DFT results

When the gas-phase oxidative-addition pathway from IrH(CO)3 + HCl to IrH2Cl(CO)3 is calculated with PBE0-D3(BJ)//ωB97X-D3(BJ) (remark: the same calculation in ωB97M-V missed its lab check on activation energies), the activation enthalpy at 298 K relative to the separated reactants on the singlet surface is 30.4 kJ/mol.

When the reaction (Cp)* → cyclo[CCHCHCHCH]* + H* on Si-terminated IrSi(011) (axes b < a < c) is calculated with harmonic transition-state theory on rev-vdW-DF2 (remark: this method missed its lab check on barriers), the lg(k_fwd/s⁻¹) at 200 °C is 4.2, the lg(k_fwd/s⁻¹) at 300 °C is 5.8, the lg(k_fwd/s⁻¹) at 400 °C is 7.0 and the log10 of the reverse rate constant in s⁻¹ at 300 °C, per site at unit coverages is 7.2.

When the dissociative attachment process e + CrOCl4 → O + CrCl4⁻ in the gas phase is calculated with B2GP-PLYP-D3(BJ)//ωB97X-D3(BJ) (remark: not checked against measurements), the 0 K thermochemical threshold energy is -1.38 eV.

When the etch step (*Si)2(*SiH)SiF + HF(g) + H2O(g) → (*Si)(*SiH)SiF2 + *SiH + H2O(g) (HF breaking the Si-Si back bond, with H2O as the proton's relay; biaxially strained by +2%) on silicon (100) surface in the 2×1 reconstruction with one hydrogen atom at each end of every dimer (in-plane cell area of 1.23 nm²) is calculated with r2SCAN+rVV10 (remark: the saddle covers only part of the step), the Δμ⊥ per cell (initial surface → TS, outward positive) is 0.24 e Å, the net charge on the reacting F atom at the transition state from Hirshfeld population analysis is -0.16 e and the net charge on the reacting O atom at the transition state from Hirshfeld population analysis is -0.08 e.

We ran RPBE on r2SCAN geometries on [001](010) slip in Si1 Ti1 [Pnma, no. 62] (glide-plane interlayer distance 1.82 Å, b the shortest and a the longest cell axis) (remark: not checked against measurements) and found that its γus (normal relaxation only) is 2027 mJ/m².

We ran optB88-vdW//rev-vdW-DF2 on SiCl adsorbed on Mo(321) (A = 1.11 nm²) and found that its mean formation energy per adsorbate at 7.2 per nm², referenced to SiH4(g), HCl(g) and H2(g) is -2.41 eV, its mean formation energy per adsorbate at 9.0 per nm², referenced to SiH4(g), HCl(g) and H2(g) is -2.16 eV and its mean formation energy per adsorbate at 9.9 per nm², referenced to SiH4(g), HCl(g) and H2(g) is -2.02 eV.

We ran DD-r2SCAN on substitutional Zn on the Si site in sinoite (Si2N2O) (ground-state structure at each charge state q) (remark: not checked against measurements) and found that its (−/2−) double acceptor level above the valence band is 2.86 eV, its pressure derivative of the (-1/-2) level position above the valence-band maximum is 18 meV/GPa and its linear pressure coefficient of E_CBM − ε(-1/-2) is 45 meV/GPa.

When B2 Ti1 [P6/mmm, no. 191] is calculated with PBEsol on r2SCAN geometries, the formation energy per atom is -1.13 eV/atom. Experiment gives it a formation enthalpy of -324.1 kJ/mol, or -1.12 eV/atom (hexagonal).

We ran r2SCAN on r2SCAN+rVV10 geometries on an N atom (bonded to 2 C and Si, and to Si of the surface; one of 2 alike) of intact adsorbed SiH(NMe2)3 on uncovered (111) face of CoSi2 with a terminal silicon–cobalt–silicon trilayer (surface coverage 0.91 nm⁻²) (remark: at best metastable, as a reacted form is lower) and found that its net Bader charge of the nitrogen atom in the ground state is -1.58 e.

When the gas-phase reaction TiBr → Ti + Br is calculated with PBE0-D3(BJ), the Ti-Br bond length to the leaving ligand in the reactant is 2.403 angstrom, the Σ(Wiberg-Mayer bond orders) to the leaving ligand is 0.85, the relaxed stretching force constant of the bond being broken is 166 N/m, the net Bader charge on the leaving group in the reactant is -0.70 e and the electronic bond dissociation energy without fragment relaxation is 410 kJ/mol.

We ran DD-r2SCAN on the Zr vacancy in baddeleyite (ZrO2) (N↑ − N↓ equivalent to 0 μB at q = 0 and 1 μB at q = -1) (remark: a lower electronic state was found; from an extrapolated curve; such values missed their lab check) and found that its E(q = -1, Req of q = 0) − E(q = -1, Req of q = -1) is 4.38 eV.

When one Ti atom on free-standing pristine monolayer MoS2 in the 1H phase, under 6% biaxial tension is calculated with RPBE on r2SCAN+rVV10 geometries (remark: the same calculation in r2SCAN+rVV10 missed its lab check; may not be converged; the highest hop lies on one face, not in the crossing), the penetration transition-state energy vs. free atom is -2.17 eV.